At the HSE06 level, HfV2In4 (I4/mmm) shows a softest optical mode frequency at q = 0 (negative if unstable) of 58.88 cm^-1. According to HSE06, tetragonal BaZnGa2Al (I-4m2) (uniaxial strain ∥ [001]: -2%) has a softest optical mode frequency at q = 0 (negative if unstable) of 75.22 cm^-1. At the PBEsol level, trigonal InGa3P3Sb (P3m1) (biaxially strained by -1.6% in the (11-20) plane) shows a softest optical mode frequency at q = 0 (negative if unstable) of 37.95 cm^-1. According to PBEsol, rhombohedral ordered Mg0.5Zn0.5Se (R3m) has a softest optical mode frequency at q = 0 (negative if unstable) of 49.54 cm^-1, a ⟨ε_∞⟩ of 6.013, a lattice thermal conductivity at room temperature, averaged over x, y and z of 11.30 W/mK, a 300 K lattice thermal conductivity (LTC) transverse to the c axis of 11.79 W/mK, a lattice thermal conductivity in the c direction at room temperature of 10.33 W/mK and a directionally averaged lattice thermal conductivity at room temperature without isotope scattering of 11.85 W/mK. According to PBEsol, GaB2N2P (I-4m2) (at 6 GPa) has a softest optical mode frequency at q = 0 (negative if unstable) of 223.6 cm^-1, a lattice thermal conductivity at room temperature, averaged over x, y and z of 72.78 W/mK, a 300 K lattice thermal conductivity (LTC) transverse to the c axis of 85.12 W/mK and a directionally averaged lattice thermal conductivity at room temperature without isotope scattering of 78.28 W/mK. At the PET-OMAD-S (machine-learned potential) level, Ba3SnS4 (Pmm2) shows a softest optical mode frequency at q = 0 (negative if unstable) of 35.87 cm^-1. At the PET-MAD-S 1.6 (machine-learned potential) level, GaAl4AsSb4 (R3m) (+3% biaxial strain in the (0001) plane) shows a softest optical mode frequency at q = 0 (negative if unstable) of 36.90 cm^-1. According to rVV10, monoclinic Sn2PtS3Se3 (Cm) (biaxially strained by +2% in the (001) plane) has a softest optical mode frequency at q = 0 (negative if unstable) of 53.92 cm^-1. At the r2SCAN level, cubic MnGe (P213) (under 5 GPa) shows a softest optical mode frequency at q = 0 (negative if unstable) of 127.6 cm^-1. At the r2SCAN level, orthorhombic RbHS (Cmcm) (P = 3 GPa, initial space group Cmcm) shows a softest optical mode frequency at q = 0 (negative if unstable) of 53.85 cm^-1, a ⟨ε_∞⟩ of 3.058 and a long-wavelength refractive index n_∞ averaged over polarisation directions of 1.749. At the r2SCAN+D3(BJ) level, trigonal TaZrS3Te (P3m1) shows a softest optical mode frequency at q = 0 (negative if unstable) of 24.85 cm^-1. At the LDA level, Cu3Au-type TiPt3 shows a softest optical mode frequency at q = 0 (negative if unstable) of 107.7 cm^-1. At the PET-OMat-S (machine-learned potential) level, tetragonal Ca2CdZnO4 (I-42m) (remark: doubtful: it relaxed to a cell whose proportions differ from the given one's by over 8%) shows a softest optical mode frequency at q = 0 (negative if unstable) of 107.7 cm^-1. According to r2SCAN+D3(BJ), trigonal Hf2TiSe3Te3 (P3m1) has a softest optical mode frequency at q = 0 (negative if unstable) of 17.71 cm^-1. According to r2SCAN, wurtzite InP (P63mc) (uniaxial strain ∥ [1-100]: -0.75%) has a softest optical mode frequency at q = 0 (negative if unstable) of 53.78 cm^-1, a lattice thermal conductivity at room temperature, averaged over x, y and z of 71.12 W/mK, a 300 K lattice thermal conductivity (LTC) transverse to the c axis of 71.96 W/mK, a lattice thermal conductivity in the c direction at room temperature of 69.44 W/mK and a directionally averaged lattice thermal conductivity at room temperature without isotope scattering of 71.74 W/mK. In the lab, unstrained InP (F-43m) shows a thermal conductivity of 67 W/(m K) (298 K). In the lab, unstrained InP (cubic, F-43m) shows a thermal conductivity of 70 W/(m K). In the lab, unstrained InP (phase not stated) shows a thermal conductivity of 0.68 W/(cm K) (substrate, typical value). At the HSE12s level, anti-CdCl2-type Y2C (biaxially strained by +1.6% in the (0001) plane) shows a softest optical mode frequency at q = 0 (negative if unstable) of 126.7 cm^-1. At the r2SCAN level, monoclinic Ta2Nb7 (C2/m) shows a softest optical mode frequency at q = 0 (negative if unstable) of 72.51 cm^-1. At the PBEsol level, orthorhombic ZrRuNiZn (Pmmm) shows a softest optical mode frequency at q = 0 (negative if unstable) of 144.9 cm^-1, an electron-phonon coupling constant λ of 0.116 and an electron MFP at room temperature of 23.08 nm. At the r2SCAN level, tetragonal YMn2Ga2 (I4/mmm) (remark: not the ground state) shows a softest optical mode frequency at q = 0 (negative if unstable) of 124.0 cm^-1. At the PBEsol level, rhombohedral Na2TiTeO6 (R3) (biaxially strained by -1.6% in the (0001) plane) shows a softest optical mode frequency at q = 0 (negative if unstable) of 156.9 cm^-1. According to r2SCAN+rVV10, r-BN (R3m) (uniaxial strain ∥ [11-20]: -1%) has a softest optical mode frequency at q = 0 (negative if unstable) of 759.9 cm^-1, a lattice thermal conductivity at room temperature, averaged over x, y and z of 208.9 W/mK, a 300 K lattice thermal conductivity (LTC) transverse to the c axis of 308.9 W/mK and a directionally averaged lattice thermal conductivity at room temperature without isotope scattering of 270.6 W/mK. In the lab, unstrained BN (adamantine) shows a thermal conductivity of 760 W/(m K) (single crystal, 298 K). In the lab, unstrained BN (hexagonal) shows a thermal conductivity of 3.9 W/(cm K), or 390 W/(m K) (polycrystal, in the basal plane, 298 K, compression-annealed pyrolytic, 2.18 g/cm3, 2 deg mosaic spread, steady-state heat flow). At the PBEsol level, hexagonal LaIrAu (P-6m2) shows a softest optical mode frequency at q = 0 (negative if unstable) of 68.43 cm^-1. At the r2SCAN+D3(BJ) level, rhombohedral Sb2Se2Te (R-3m) (uniaxial strain ∥ [11-20]: -2%) shows a softest optical mode frequency at q = 0 (negative if unstable) of 44.25 cm^-1. At the PBEsol level, orthorhombic K2Li2TiSe4 (C222) (strained +0.75% in shear between [100] and [001]) shows a softest optical mode frequency at q = 0 (negative if unstable) of 29.15 cm^-1, a ⟨ε_∞⟩ of 4.497 and a long-wavelength refractive index n_∞ averaged over polarisation directions of 2.121. According to PBEsol, orthorhombic WTa5C6 (C222) has a softest optical mode frequency at q = 0 (negative if unstable) of 68.58 cm^-1. According to r2SCAN, Mg2ScPb (P4/mmm) (on the lattice of Mg2ScSn) has a softest optical mode frequency at q = 0 (negative if unstable) of 128.3 cm^-1. At the PBEsol level, high-cristobalite AlPO4 shows a softest optical mode frequency at q = 0 (negative if unstable) of -81.44 cm^-1. According to r2SCAN, delta-Al3Ni2 (P-3m1) (-2% uniaxial strain along [11-20]) has a softest optical mode frequency at q = 0 (negative if unstable) of 207.8 cm^-1. At the PBEsol level, tetragonal ZrTi2GeO8 (I-4) (same cell size and shape as Hf2ZrGeO8) shows a softest optical mode frequency at q = 0 (negative if unstable) of 93.03 cm^-1. According to PBEsol, orthorhombic Au3Ag4 (Immm) (uniaxial strain ∥ [010]: +1.2%) has a softest optical mode frequency at q = 0 (negative if unstable) of 35.00 cm^-1. According to PBEsol, cubic Laves phase NbCr2 (ε = +2.4% along [110], all other strain components zero) has a softest optical mode frequency at q = 0 (negative if unstable) of 183.5 cm^-1. At the r2SCAN level, orthorhombic In4GaP3Bi2 (Imm2) (remark: metallic, and in good metals electrons carry most of the heat; the lattice part leaves out scattering by electrons, so may be too high) shows a softest optical mode frequency at q = 0 (negative if unstable) of 14.59 cm^-1, a lattice thermal conductivity at room temperature, averaged over x, y and z of 2.853 W/mK and a directionally averaged lattice thermal conductivity at room temperature without isotope scattering of 2.859 W/mK.